SnGe2SiO8 (space group P3m1) | HSE06 hybrid DFT | theoretical VBM–CBM gap: 4.66 eV